[RPBE-D3//r2SCAN+rVV10] SiMe4 adsorbed on fluorinated monoclinic HfO2(-111), with 18.3 F per nm², molecular adsorption, coverage 0.76 nm⁻² (remark: not checked against measurements; the surface is metastable, as it has a lower form; a bond of the surface opens): adsorption energy E_ads (negative = exothermic) = -0.37 eV
[RPBE//rev-vdW-DF2] atomic F adsorbed on Mo(110) precovered with 14.3 Si per nm², 1.12 nm² cell (remark: the same calculation in rev-vdW-DF2 missed its lab check on clean surfaces): E_ads (negative if bound) = -4.63 eV, adsorption energy difference from the bare surface (positive if weaker) = -0.02 eV